Computed values

r2SCAN meta-GGA gives a neutral Y vacancy in Y4Al2O9 (space group P21/c) (site 4e at 0.16 0.62 0.58, Y-rich) an E_f (unrelaxed) of 16.15 eV and a change in net magnetisation of 1 μ_B.
r2SCAN meta-GGA predicts that HfZrO4(102) surface (space group P-4m2) (terminated by half a plane of O, with half a plane of O and Zr beneath and, on the other side, terminated by half a plane of O, with half a plane of O and Hf beneath) has an average surface energy of 1.26 J/m², a filled surface-state position with respect to the VB maximum of 1.13 eV and a mean direction-averaged surface stress (tensile positive) of 4.2 N/m.
r²SCAN+rVV10 predicts that C16H6O8Zn2(001) surface (space group C2/c) (terminated by 2 H, with Zn beneath) has a filled surface-state position with respect to the VB maximum of 0.27 eV and an azimuthally averaged tensile surface stress of -0.1 N/m.
r2SCAN meta-GGA gives Ca2SnGe2(100) surface (space group P4/mbm) (Ca-terminated, with Ge beneath) an azimuthally averaged tensile surface stress of 0.4 N/m.
r2SCAN meta-GGA predicts that Li2SeO4·H2O(10-1) surface (space group P2_1) (H-terminated, with H, half a plane of O and LiO beneath) has a vertical relaxation of surface hydrogen (negative towards the centre of the slab) of -0.31 Å.
r²SCAN+rVV10 predicts that C6H4CuN5(122) surface (space group P-1) (CuN-terminated, with N beneath) has an E_surf of 0.18 J/m².
PBE0 gives a B dopant on a Si site neighboring a B dopant on a Si site in sinoite (Si2N2O) (remark: the host may rearrange around B_Si–B_Si(0)) an E(0/-) - E_VBM of 2.15 eV.
DD-RSH-CAM predicts that a Te vacancy defect in BiSb3Te6 (space group P2_1/m) (Wyckoff position 2e at (0.57, 0.25, 0.89)) (remark: further charges may be stable) has an E(2+/0) - E_VBM of 0.33 eV and an E_CBM - E(2+/0) of 0.19 eV.
HSE06 hybrid DFT gives a Ca dopant on an Al site neighboring a Cu interstitial defect in alpha-Al2O3 (remark: Ca_Al–Cu_i(+3) may not be converged) an E(3+/2+) - E_VBM of 0.23 eV and an E_CBM - E(3+/2+) of 7.87 eV.
r²SCAN+U predicts that Fe(SeO3)F(100) surface (space group P2_1/c) (O-terminated, with Se beneath) has an E_surf of 0.70 J/m².
r²SCAN+rVV10 with HSE06 band edges gives a Cd vacancy defect in Hg3CdS4 (space group I-42m) (remark: further charges may be stable) a zero-phonon line energy E_ZPL for capture of a hole by the defect with charge +3 of 0.52 eV and a lattice relaxation energy for hole capture by the +3 charge state of 0.97 eV.
r²SCAN+rVV10 gives C30H26Co3O16 (space group P-1) an E_exf per unit area of 14.8 meV/Å^2, an E_exf of 13 meV per atom, a monolayer ionization energy of 3.73 eV and a monolayer electron affinity χ of 2.53 eV.
HSE06 hybrid DFT gives the (001) surface of Ba2TeSe5 (space group Cm) (ending in Te over BaSe2, from the bulk band edges) an IP of 4.56 eV.
r2SCAN meta-GGA predicts that Co3B(100) surface (space group Pnma) (Co-terminated, with B beneath) has a vertical relaxation of surface cobalt (negative towards the centre of the slab) of -0.21 Å.
r²SCAN+rVV10 gives AcHAt2 (space group R3m) an E_exf per unit area of 14.1 meV/Å^2, an E_exf of 59 meV per atom and a monolayer ionization energy of 6.43 eV.
r2SCAN meta-GGA gives the (001) surface of KBaPO4 (space group Pnma) (ending in Ba over 2 O) an E_surf of 0.59 J/m².
r2SCAN meta-GGA predicts that a neutral O vacancy defect in γ-Y2Si2O7 (Wyckoff position 2a at (0, 0, 0), O-rich limit) has an E_form of 6.07 eV.
r²SCAN with HSE06 band edges gives Hf on Si's site in BaHfSi3O9 (space group P-6c2) an unpaired electron count at charge +1 of 1, an unpaired electron count at charge 0 of 0.00 and an unpaired electron count at charge -2 of 0.00.
r²SCAN+U gives a (20-1) slab of mawbyite (PbFe2(AsO4)2(OH)2) (O-terminated, with O, As, H and O beneath) a local magnetic moment of the topmost Fe atoms of 3.99 μ_B.
r2SCAN meta-GGA gives CoN(331) surface (space group F-43m) (Co-terminated, with N beneath) a work function Φ of 4.85 eV.
r2SCAN meta-GGA gives the (0001) surface of ZnGeF6 (space group R-3) (ending in half a plane of Zn over 3 F) an E_surf of 0.65 J/m².
r²SCAN with HSE06 band edges predicts that a H interstitial defect in AgIn(SO4)2 (space group C2/m) has an E(+/-) - E_VBM of 3.01 eV and an E_CBM - E(+/-) of 1.30 eV.
r2SCAN meta-GGA predicts that the Hf–La exchange defect in La2Hf2O7 (space group P2_1) (charge: 0) has a formation energy of a close antisite pair of 2.34 eV.
r²SCAN+U gives BaCaFeF7(010) surface (space group P2/c) (terminated by half a plane of F, with 2 F beneath) a vertical relaxation of surface fluorine (negative towards the centre of the slab) of -0.10 Å.